First-principles data

We ran LDA on InAl2NP2 (Cm) and found that its volume is 17 Å³ per atom.